{"compound": "amorphous InGaZnO4 generated with a cooling rate of 3 K/ps", "system": "Ga atom (bonded to 5 O; 3.79 Å from the defect) at interstitial H (charge -1; as H on metal; nearest metals In at 1.7 Å, Zn at 2.5 Å, Ga at 2.7 Å, Ga at 2.7 Å and Ga at 3.6 Å)", "method": "HSE06 on r2SCAN geometries", "remark": "such values missed their lab check; a learned potential made the glass; usually not the lowest form at this charge; includes a lasting rearrangement of the glass", "⁷¹Ga NMR quadrupolar coupling parameter C_Q [MHz]": -10.6}